DFT results

LDA run on Ge5C in P-62m (remark: without LO-TO splitting) finished: top zone-centre optical mode = 883 cm^-1
r2SCAN run on Na4LiBr5 in I4/mmm (remark: without LO-TO splitting) finished: top zone-centre optical mode = 241 cm^-1